Simulation summary

(11-20)-oriented CuInO2 surface (space group P3m1), 6.9 Å film; PBEsol; electron affinity χ: 4.66 eV